Simulation summary

compound & symmetry & system & theory & result \\
\hline
BiCaBa & No. 129 & - & r²SCAN & lattice constant a 5.065 Å; lattice constant c 9.219 Å; density 5.426 g/cm³; mean distance to the nearest neighbour 3.479 Å; mean distance from Ca to its 8 nearest neighbours 3.464 Å \\
D011 nickel trialuminide & - & substitutional silver on the nickel site, sublattice concentration 1/8 & r²SCAN & lattice constant a 6.622 Å; lattice constant b 7.384 Å; lattice constant c 4.808 Å; mean distance from the doped site to its 9 nearest neighbours 2.612 Å; change in volume per atom 2.619 % \\